[PET-OMat-S (machine-learned potential)] Fe2CrCSn (space group P4/mmm), -3% axial strain in the [001] direction: E_strain = 11.67 meV/atom, uniaxial normal stress (compression negative) = -11.10 GPa
[PBEsol] RhAuCu4 (space group F-43m): lowest zone-centre optic mode frequency (negative when imaginary) = 64.36 cm-1, electron-phonon mass enhancement parameter λ = 0.215, electron mean free path at 300 K = 15.10 nm
[HSE06] hexagonal-diamond germanium: theoretical band gap E_g = 0.44 eV
[HSE06] GeSbTe3 (space group R3m), -2.4% axial strain in the [1-100] direction: theoretical band gap E_g = 0.00 eV
[r2SCAN] FeCo4Mn (space group P6/mmm), +1.2% axial strain in the [0001] direction (remark: doubtful): average volume per atom = 11.8 Å3/atom
[r²SCAN+rVV10] SnGe2Br6 (space group C2/m): crystal density = 4.447 g/cm3, mean distance to the closest neighbouring atom = 2.818 Å, a = 17.27 Å, b = 4.078 Å, lattice parameter c = 8.013 Å, β angle of the conventional unit cell = 100.3 °
[r2SCAN] BaLaGa2Ge2 (space group P-3m1): average volume per atom = 25.7 Å3/atom
[revTPSS] WRu2Cu (space group Fm-3m): theoretical band gap E_g = 0.00 eV